Simulation summary

orthorhombic Sb$_2$Se$_3$ (Pnma), H interstitial; r²SCAN+rVV10; distance from the H atom to its nearest neighbour, Se (charge +1): 1.49 Å; distance from the H atom to its nearest neighbour, Sb (charge -1): 1.78 Å